Computed values

Q: What does rVV10 give for AlBN2 (Amm2) (at 0.5 GPa)?
A: The electron effective mass m* is 0.45 m₀.

Task: estimate the DFT-PBE result for orthorhombic ZnMg3O4 (Pmmm) (+1.12% shear strain between [001] and [100]).
Answer: electron effective mass m* 0.30 m₀

Task: estimate the revPBE result for trigonal InScN2 (P3m1).
Answer: electron effective mass m* 0.21 m₀

Q: What does PBE+D3(BJ) give for trigonal SnTiS4 (P3m1)?
A: The electron effective mass m* is 0.78 m₀.

Q: What does DFT-PBE give for monoclinic MoW2S5Se (Cm) (-2% uniaxial strain along [010]) (remark: doubtful)?
A: The electron effective mass m* is 0.54 m₀.

Q: What does DFT-PBE give for orthorhombic Zr2GeSiO8 (Cmm2)?
A: The electron effective mass m* is 0.84 m₀.

Task: estimate the PBE+D3(BJ) result for monoclinic Sn3GeS8 (P2/m) (on the lattice of Sn3GeSe8).
Answer: electron effective mass m* 0.26 m₀

Q: What does PBE+D3(BJ) give for monoclinic PtSn2S5Se (Cm) (+2% biaxial strain in the (100) plane) (remark: doubtful: the k-points may have missed a band edge, or a crossing of bands)?
A: The electron effective mass m* is 1.10 m₀.